Simulation summary

When SnS-structured monolayer PbGeSSe with Ge and Se uppermost and Pb and S lowermost (coherent switching, fixed cell) is calculated with LDA (remark: not checked against measurements), the polarisation switching barrier is 13.86 meV per 4-atom cell.

We ran LDA on a Janus monolayer of SnS-type Pb2STe with the PbS half above and the PbTe half below (coherent switching, fixed cell) (remark: not checked against measurements) and found that its polarisation switching barrier is 18.06 meV per 4-atom cell.